{"formula": "Hf₆C₃O₂", "sg": "C2/m", "xc": "r2SCAN+rVV10", "remark": "doubtful: it includes the strain energy of another functional's geometry", "formation energy from the elements [eV atom⁻¹]": -1.70}
{"formula": "CuNiIrBa", "sg": "R3m", "case": "(112̄0) slab, 6.3 Å slab", "xc": "r²SCAN", "calculated band gap [eV]": 0.00}
{"formula": "Ag₃BaSb₂", "sg": "C2/m", "xc": "PBEsol", "remark": "without LO-TO splitting", "highest-frequency Γ mode without LO–TO splitting [cm⁻¹]": 162}
{"formula": "TaCs₂Br₆", "sg": "P3̄m1", "xc": "PET-OMat-S (machine-learned potential)", "mean atomic volume [Å^3/atom]": 38.4}
{"formula": "Al₄Ag₅", "sg": "I4/mmm", "xc": "PET-OMat-S (machine-learned potential)", "isotropic shear modulus μ (Hill approximation) [GPa]": 18.09, "aggregate Young's modulus Y (VRH) [GPa]": 50.87, "C11 [GPa]": 114.0, "C12 [GPa]": 82.89, "C13 [GPa]": 77.90, "C33 [GPa]": 107.7}
{"formula": "NbCrCN", "sg": "R3m", "case": "(112̄0) slab, 4.6 Å slab", "xc": "HSE06", "remark": "doubtful: it includes the strain energy of another functional's geometry", "surface energy γ [J m⁻²]": 3.59}
{"formula": "Sn₃IrCa", "sg": "I4mm", "case": "(100) slab, 9.5 Å slab", "xc": "r2SCAN+SOC", "calculated band gap [eV]": 0.00}
{"formula": "AlGaIn₃Sb₅", "sg": "Imm2", "case": "(100) slab, 9.0 Å slab", "xc": "PBEsol", "conduction band minimum below the vacuum level [eV]": 4.03}
{"formula": "Zr₂La₂GeO₉", "sg": "C2/m", "case": "S_O center (site 7 of 7), 1 in every 18 substituted", "xc": "r²SCAN", "length of lattice vector a [angstrom]": 17.93, "cell length b [angstrom]": 6.311, "lattice parameter c [angstrom]": 8.181, "average of the 2 shortest interatomic distances from the doping site [angstrom]": 2.573, "volume change per atom [%]": 7.351}
{"formula": "ZrTiSi", "case": "(001) film, about 7 Å thick (on the ordered crystal's own axes)", "xc": "PBEsol", "density of electronic states g(E) within roughly 0.2 eV on either side of the Fermi level [states/eV per atom]": 1.182}
{"formula": "Co₂BaS₃", "sg": "Cmcm", "xc": "HSE06", "remark": "doubtful: the run may have ended in a false, metastable or unconverged electronic or spin state", "density of electronic states g(E) within roughly 0.4 eV on either side of the Fermi level [states/eV per atom]": 0.028, "spin polarisation near the Fermi level [%]": -75.28}
{"formula": "ZrCuBr₆", "sg": "C2", "xc": "BEEF-vdW", "maximum local spin moment [μ_B]": 0.407}
{"formula": "PtTi₃Se₆", "sg": "R3̄", "xc": "r2SCAN+SOC", "remark": "doubtful: the average over energy may be far from the value at the Fermi level itself, and can even change the other way", "density of electronic states g(E) within roughly 0.4 eV on either side of the Fermi level [states/eV per atom]": 0.514}
{"formula": "Nb₂Ti₃C₄", "sg": "C2/m", "case": "(001) slab, 19.6 Å slab", "xc": "r2SCAN+SOC", "electron work function [eV]": 3.42}
{"formula": "Zn₂Ni₃Hf", "sg": "P3̄m1", "case": "Cd_Zn center (next to 3 Hf, 8 Ni and 3 Zn), 1 in every 12 substituted", "xc": "LDA", "remark": "doubtful: it includes the strain energy of another functional's geometry", "substitution energy [eV]": 0.83}
{"formula": "CsC₂N₅", "sg": "C2/c", "case": "Ge_C center (3-fold site), 25% Ge-doped", "xc": "ωB97X", "calculated largest eigenvalue gap in the neighborhood of the Fermi level [eV]": 8.040, "calculated ε(lowest unoccupied) − ε(highest occupied) [eV]": 8.040}
{"formula": "LiAlO₂ (lithium metaaluminate)", "sg": "I4₁/amd", "case": "Zn_Al center, 1 in every 10 substituted", "xc": "BEEF-vdW", "total spin moment per cell [μ_B]": 0.999, "maximum local spin moment [μ_B]": 0.173}
{"formula": "InGa4AlSb6", "sg": "P2", "case": "neutral In interstitial, 24-atom cell, from the pure elements", "xc": "TM", "remark": "doubtful: it includes the strain energy of another functional's geometry", "energy of formation [eV]": 1.65}
{"formula": "Ga₂Hf₅C₃", "sg": "C2/m", "case": "P_C center (site 2 of 2), 1 in every 9 substituted", "xc": "optPBE-vdW", "density of electronic states g(E) within roughly 0.4 eV on either side of the Fermi level [states/eV per atom]": 0.288}
{"formula": "Cr₅W", "sg": "P1̄", "xc": "r²SCAN", "θ_D from the mean sound velocity [K]": 527.3}
{"formula": "perovskite KVF3", "sg": "Pm-3m", "case": "neutral F vacancy, 40-atom cell", "xc": "vdW-DF-cx", "remark": "not the ground state", "total spin moment per cell [μ_B]": 25, "maximum local spin moment [μ_B]": 3.058}
{"formula": "MgZrAuAg", "sg": "F-43m", "case": "neutral Zr-on-Mg antisite, 32-atom cell, from the pure elements", "xc": "HSE06", "remark": "doubtful: it includes the strain energy of another functional's geometry", "energy of formation [eV]": 1.14}
{"formula": "BeCs₄AsP", "sg": "R3m", "xc": "r²SCAN", "bulk modulus B_0 [GPa]": 15}
{"formula": "CuAl2-type In₂Ag", "case": "Sc_Ag center, 1 in every 8 substituted", "xc": "r²SCAN", "substitution energy [eV]": -0.52}
{"formula": "Zn₃Cd₃S₂Te₄", "sg": "Pm", "xc": "PET-OMAD-S (machine-learned potential)", "isotropic shear modulus μ (Hill approximation) [GPa]": 18.47, "aggregate Young's modulus Y (VRH) [GPa]": 49.18, "highest Γ-point phonon frequency of the simulation cell [cm⁻¹]": 295.4, "Voigt-Reuss-Hill Poisson ratio ν_VRH": 0.331, "aggregate compressional wave velocity V_P [km/s]": 3.635, "transverse sound velocity v_t of the polycrystalline aggregate [km/s]": 1.827}
{"formula": "Bi₂PdCa₆", "case": "thin film exposing the (101̄0) face, around 7 Å in thickness, indices relative to the ordered structure's axes, outermost Ca exchanged for Mg", "xc": "TM", "electron work function [eV]": 3.83}
{"formula": "Ba₂PN₃", "sg": "Cmcm", "case": "(110) slab, 10.9 Å slab", "xc": "HSE06", "calculated minimum direct band gap [eV]": 1.683}
{"formula": "InNi₂PdSb", "sg": "P3m1", "xc": "PBEsol", "bulk modulus B_0 [GPa]": 141}
{"formula": "PtFeTi₂", "sg": "P4/mmm", "case": "(110) slab, 10.1 Å slab", "xc": "mBEEF", "remark": "doubtful: it includes the strain energy of another functional's geometry", "surface energy γ [J m⁻²]": 2.23}
{"formula": "Cu₄Sr₄Si₇Ge", "sg": "Cm", "xc": "PET-MAD-S 1.6 (machine-learned potential)", "θ_D from the mean sound velocity [K]": 400.9}
{"formula": "CdCu₂SiSe₄", "sg": "Pmn2₁", "case": "C_Se center (site 2 of 3), 1 in every 16 substituted", "xc": "r2SCAN+D3(BJ)", "remark": "doubtful", "total spin moment per cell [μ_B]": 0.060}
{"formula": "GaIn₂As₃", "sg": "P2₁", "case": "Asᵢ⁰ center, vs. pure elements, 24 atoms/cell", "xc": "r²SCAN", "energy of formation [eV]": 2.48}